- LaMoO3 (Pnma), transition: Néel: r²SCAN disordered spins mean-field estimate of T_N from the spin-disordered state 659 K